First-principles data

Calculations on Mg4Pt3 (space group R-3m) with PET-OMAD-S (machine-learned potential) yield a formation energy per atom of -0.71 eV atom⁻¹.

With PBEsol+SOC, we obtain for the (110) surface of MnFe₂CoPt₂ (space group P4mm) (3.7 Å film) a magnetic moment per atom of 2.04 Bohr magnetons per atom.

Calculations on Pd5Sn (space group Cmme) with r2SCAN+SOC yield an electronic density of states near the Fermi level (within about 0.4 eV) of 0.727 states/eV per atom.

With vdW-DF2, we obtain for a Ba substitutional on La in LaRhSi₂ (space group C2/c) (1 in 8) an electronic density of states near the Fermi level (within about 0.4 eV) of 0.557 states/eV per atom.

With DFT (PBEsol), we obtain for the (010) surface of roterbärite (CuPdBiSe₃) (7.9 Å film) a surface energy of 0.58 J m-2.

With DFT (r2SCAN), we obtain for Ga₃Al₂B₃P₈ (space group P222) a unit-cell edge length a of 5.070 Å, a b of 5.099 Å and a lattice parameter c of 10.44 Å.

Calculations on the (100) surface of Ti₆RhCu (space group I4/mmm) (8.5 Å film) with DFT (LDA) yield an electronic density of states near the Fermi level (within about 0.2 eV) of 1.398 states/eV per atom.

Calculations on HfTi₃V₂Si₄Ge₂ (space group Pmm2) with DFT (LDA) yield an electronic density of states near the Fermi level (within about 0.4 eV) of 0.694 states/eV per atom.

Calculations on a neutral Sb-on-Ag antisite in BaPdAgSb₂ (space group P4/nmm) (30-atom cell) with DFT (r2SCAN) yield an electronic density of states near the Fermi level (within about 0.4 eV) of 0.363 states/eV per atom.

With DFT (LDA), we obtain for Ba3LaSn2O9 (space group P-3m1) an electronic density of states near the Fermi level (within about 0.4 eV) of 0.668 states/eV per atom.

With hybrid DFT (HSE06), we obtain for a neutral Cu interstitial in BaSrGa₄O₈ (space group Imm2) (28-atom cell) a calculated largest E_g near the Fermi energy of 4.011 eV and a calculated energy gap between occupied and unoccupied states of 0.000 eV.

Calculations on a neutral Y self-interstitial in Y₂Ni₄CuAs₃ (space group P4̄m2) (30-atom cell) with DFT (LDA) yield an electronic density of states near the Fermi level (within about 0.4 eV) of 0.507 states/eV per atom.